rev-vdW-DF2 run on bare Ni(111) surface, ordered monolayer of the alcohol C10H5F17O (R-OH → RO* + ½ H2, R = 1H,1H,2H,2H-perfluorodecyl) (remark: not checked against measurements; a small difference, which magnifies errors) finished: ΔE_rxn per additional molecule for a coverage change from 2.40 to 2.75 nm⁻² (exothermic if negative) = -0.8 eV, ΔE_rxn per additional molecule for a coverage change from 2.75 to 3.21 nm⁻² (exothermic if negative) = -1.2 eV
BEEF-vdW on rev-vdW-DF2 geometries run on β-Ga2O3, clean (010) surface, ordered monolayer of the carboxylic acid C19H38O2 (R-COOH → RCOO* + H*, R = octadecyl, H* on a surface anion) (remark: not checked against measurements; the uncoated surface has a lower, rebuilt form; a small difference, which magnifies errors) finished: ΔE_rxn per additional molecule for a coverage change from 1.46 to 2.91 nm⁻² (exothermic if negative) = -2.9 eV, ΔE_rxn per additional molecule for a coverage change from 2.91 to 4.37 nm⁻² (exothermic if negative) = -3.1 eV
rev-vdW-DF2 run on clean anatase TiO2(101) surface, ordered monolayer of the alcohol C8H18O (R-OH → RO* + H*, R = octyl, H* on a surface anion) (remark: not checked against measurements; a small difference, which magnifies errors; at one density or more, protons moved, so the layer isn't quite the equation's product) finished: ΔE_rxn per additional molecule for a coverage change from 2.58 to 3.45 nm⁻² (exothermic if negative) = -1.5 eV
BEEF-vdW on rev-vdW-DF2 geometries run on bare W(110) surface, ordered monolayer of the alcohol C10H5F17O (R-OH → RO* + ½ H2, R = 1H,1H,2H,2H-perfluorodecyl) (remark: not checked against measurements; a small difference, which magnifies errors) finished: ΔE_rxn per additional molecule for a coverage change from 2.36 to 2.83 nm⁻² (exothermic if negative) = -2.4 eV, ΔE_rxn per additional molecule for a coverage change from 2.83 to 3.54 nm⁻² (exothermic if negative) = -1.7 eV
rev-vdW-DF2 run on bare Pt(111) surface, ordered monolayer of the carboxylic acid C9H18O2 (R-COOH → RCOO* + ½ H2, R = octyl) (remark: not checked against measurements; a small difference, which magnifies errors) finished: ΔE_rxn per additional molecule for a coverage change from 3.75 to 4.28 nm⁻² (exothermic if negative) = -1.0 eV, ΔE_rxn per additional molecule for a coverage change from 4.28 to 5.00 nm⁻² (exothermic if negative) = -0.8 eV
r²SCAN+rVV10 on rev-vdW-DF2 geometries run on bare Rh(111) surface, ordered monolayer of the phosphonic acid C11H25O3P (R-PO(OH)2 → RPO3H* + ½ H2, R = undecyl) (remark: not checked against measurements; a small difference, which magnifies errors) finished: ΔE_rxn per additional molecule for a coverage change from 3.22 to 4.02 nm⁻² (exothermic if negative) = -2.8 eV, ΔE_rxn per additional molecule for a coverage change from 4.02 to 4.60 nm⁻² (exothermic if negative) = -2.6 eV
BEEF-vdW on rev-vdW-DF2 geometries run on clean (10-10) facet of GaN, ordered monolayer of the carboxylic acid C13H10O2 (R-COOH → RCOO* + H*, R = biphenyl-4-yl, H* on a surface anion) (remark: not checked against measurements; a small difference, which magnifies errors) finished: ΔE_rxn per additional molecule for a coverage change from 2.43 to 3.04 nm⁻² (exothermic if negative) = -4.3 eV, ΔE_rxn per additional molecule for a coverage change from 3.04 to 4.06 nm⁻² (exothermic if negative) = -2.6 eV
rev-vdW-DF2 run on clean hexagonal La2O3(0001), ordered monolayer of the phosphonic acid C10H6F17O3P (R-PO(OH)2 → RPO3H* + H*, R = 1H,1H,2H,2H-perfluorodecyl, H* on a surface anion) (remark: not checked against measurements; a small difference, which magnifies errors; at one density or more, protons moved, so the layer isn't quite the equation's product; at one density or more, includes a rearrangement of the surface) finished: ΔE_rxn per additional molecule for a coverage change from 2.49 to 2.99 nm⁻² (exothermic if negative) = -4.4 eV, ΔE_rxn per additional molecule for a coverage change from 2.99 to 3.74 nm⁻² (exothermic if negative) = -3.3 eV